- reaction Ru(cod)(CO)3* + O* → Ru(CO)3* + cyclo[CH(O)CH2CH2CHCHCH2CH2CH]* on Ru(0001) precovered with 7.5 O per nm², 1.59 nm² cell, cod: 1,5-cyclooctadiene: r2SCAN+rVV10//rev-vdW-DF2 (remark: the same calculation in rev-vdW-DF2 missed its lab check on clean surfaces' barriers; a ligand is bound by another atom than usual; the barrier may be far too high, as the path may not begin at the reactant's lowest pose; the path's real top is probably higher; only an estimate, as no saddle converged) activation energy relative to the separately adsorbed reactants 3.91 eV
- HI* + O* → OH* + I* on Si-terminated HfSi(210) (axes b < c < a): rev-vdW-DF2 (remark: this method missed its lab check) activation energy relative to the separately adsorbed reactants 0.30 eV
- the reaction Mo(Cp)* + H* → Mo* + CpH* on Mo/N-terminated β-Mo2N(001): RPBE//rev-vdW-DF2 (remark: a lower minimum lies just before the saddle; only an estimate, as no saddle converged) activation energy relative to the separately adsorbed reactants 2.22 eV
- the reaction Al(CH3CH(CH2)CH3)3* + CuCl* → Al(CH3CH(CH2)CH3)3Cl* + Cu* on Al/Cu-terminated θ-CuAl2(101): optB88-vdW//rev-vdW-DF2 (remark: the same calculation in rev-vdW-DF2 missed its lab check; only an estimate, as no saddle converged) activation energy relative to the separately adsorbed reactants 0.44 eV